DFT results

We ran PET-MAD-S 1.6 (machine-learned potential) on AuSnSb (space group P2$_1$3, #198) (ε$_{biax}$ = +2% in the (001) plane) and found that its strain energy per atom is 6.736 meV/atom and its mean in-plane stress σ$_∥$ (positive = tensile) is 2.071 GPa.
We ran r2SCAN meta-GGA on La$_2$NiGa$_{10}$ (space group I4/mmm, #139) (ε$_{biax}$ = +2% in the (100) plane) (remark: doubtful) and found that its strain energy per atom is 4.495 meV/atom.
We ran r2SCAN meta-GGA on Pb$_2$Sn$_3$HgTe$_6$ (space group C2/m, #12) (-2.4% [010] uniaxial strain) (remark: doubtful) and found that its strain energy per atom is 3.057 meV/atom.
We ran OFR2 on In$_2$AgAu$_3$Sn$_3$ (space group P3m1, #156) (applied [11$\bar{2}$0]–[0001] shear of +2.25%) and found that its strain energy per atom is 0.333 meV/atom and its σ$_{shear}$ is 0.256 GPa.
When diiron boride (Fe$_2$B) (space group I4/mcm, #140) (ε$_{biax}$ = -1.2% in the (001) plane) is calculated with DFT (PBEsol), the strain energy per atom is 4.629 meV/atom and the mean in-plane stress σ$_∥$ (positive = tensile) is -7.156 GPa.
When ScGaAl$_2$O$_6$ (space group P$\bar{3}$m1, #164) (-1.5% [0001] uniaxial strain) is calculated with PET-OMat-S (machine-learned potential), the strain energy per atom is 1.834 meV/atom and the longitudinal stress in uniaxial tension (+) or compression (−) is -3.868 GPa.
We ran TM on tungsten trisulfide (WS$_3$) (space group Pm$\bar{3}$m, #221) (-0.5% [111] uniaxial strain) (remark: doubtful: the k-mesh, or the interpolation on it, may be too coarse) and found that its strain energy per atom is 0.151 meV/atom and its longitudinal stress in uniaxial tension (+) or compression (−) is -0.352 GPa.
We ran DFT (PBEsol) on TaWMo$_4$CuIr (space group Pmm2, #25) (ε$_{biax}$ = +3% in the (010) plane) and found that its strain energy per atom is 43.34 meV/atom and its mean in-plane stress σ$_∥$ (positive = tensile) is 14.58 GPa.
When Nb$_3$Mn$_5$Co$_3$Zn (space group P3m1, #156) (-1.5% [0001] uniaxial strain) is calculated with PET-OMat-S (machine-learned potential), the strain energy per atom is 2.022 meV/atom and the longitudinal stress in uniaxial tension (+) or compression (−) is -3.446 GPa.
We ran MS-B86bl on LiLuNiPb (space group F-43m) (+1.5% biaxial strain in the (001) plane, other dimensions held) and found that its strain energy per atom is 3.757 meV/atom and its mean in-plane stress σ$_∥$ (positive = tensile) is 2.900 GPa.
When copper(I) tetracyanoborate (CuBC$_4$N$_4$) (space group P$\bar{4}$3m, #215) (ε$_{biax}$ = +1% in the (110) plane) is calculated with PET-OMat-S (machine-learned potential), the strain energy per atom is 0.416 meV/atom and the mean in-plane stress σ$_∥$ (positive = tensile) is 0.391 GPa.
When stannite Cu2CdSnSe4 (space group I-42m) (-3% uniaxial strain along [100], other dimensions held) is calculated with SevenNet-l3i5 (machine-learned potential), the strain energy per atom is 5.011 meV/atom and the longitudinal stress in uniaxial tension (+) or compression (−) is -2.128 GPa.
We ran MACE-MPA-0 (machine-learned potential) on Pb$_2$Sn$_2$SeS$_3$ (space group Cmmm, #65) (-0.5% [001] uniaxial strain) and found that its strain energy per atom is 0.089 meV/atom and its longitudinal stress in uniaxial tension (+) or compression (−) is -0.216 GPa.
We ran DFT-LDA on HfSSe (space group P6$_3$mc, #186) (+0.75% [1$\bar{1}$00] uniaxial strain) and found that its strain energy per atom is 0.414 meV/atom and its longitudinal stress in uniaxial tension (+) or compression (−) is 0.967 GPa.
When ilmenite-type lithium niobate (space group R$\bar{3}$, #148) ([1$\bar{1}$00] axis strained by +2.25%, remaining dimensions unchanged) is calculated with PET-OMat-S (machine-learned potential), the strain energy per atom is 3.406 meV/atom and the longitudinal stress in uniaxial tension (+) or compression (−) is 4.104 GPa.
We ran EAM (force field) on Ta$_4$Mo$_3$ (space group I4/mmm, #139) ([100] axis strained by +2%, remaining dimensions unchanged) and found that its strain energy per atom is 6.215 meV/atom and its longitudinal stress in uniaxial tension (+) or compression (−) is 5.747 GPa.